DFT results

Bi2CuO4 (copper bismuth oxide) (P4/ncc, #130) / r2SCAN with the gap of HSE06, with independent particles / film k at 365 nm: 0.31 / n (film, λ = 365 nm): 2.57
AgGa5S8 (P-42m, #111) / DD-RSH-CAM with spin-orbit coupling / theoretical DD-RSH-CAM direct–fundamental gap difference Eg,dir − Eg: 0.27 eV
Mo5GaC2 (Immm, #71), (013) slab / DFT-r2SCAN / workfunction: 3.90 eV
CuGaSiSe4 (I-4) / r2SCAN with the gap of HSE06, with independent particles / n_max at 1550 nm: 2.68
Sc6Ir7Ga16 (Fm-3m) / DFT-r2SCAN / net spin moment: 0.00 μB per atom
Hf3O3N2 (Cmcm, #63), (010) slab / r2SCAN+rVV10 / specific surface energy: 1.46 J/m^2
zinc blende aluminum arsenide / DD-RSH-CAM with spin-orbit coupling / theoretical band gap Eg: 2.15 eV; vs experiment: band gap 2.13 eV (zincblende, 300 K, indirect)
SrMgGe (Pnma), (101) surface / DFT-r2SCAN / specific surface energy: 0.70 J/m^2
Ag3SbS4 (Pmn21, #31) / DFT-r2SCAN / average volume per atom: 24.2 Å^3/atom
Sc2SiTe (I41/amd), (100) surface / DFT-r2SCAN / specific surface energy: 0.55 J/m^2
NdAgZn2 (Pnma, #62) / DFT-r2SCAN / hyperbolic window width ΔE: 0.00 eV / C*: 4 / lightness L*: 80 / a*: 1 / CIE 1976 colour parameter b*: 4 / minimum plasma energy over polarizations: 2.61 eV
Mo2Si4O7(PO4)4 (P-1, #2) / Boltzmann equation in r2SCAN+U / wave-like tunneling fraction of the lattice thermal conductivity at room temperature from the Boltzmann transport equation with r2SCAN+U: 40.12 % / r2SCAN+U BTE mode-averaged phonon linewidth normalized by frequency at room temperature: 4.79 %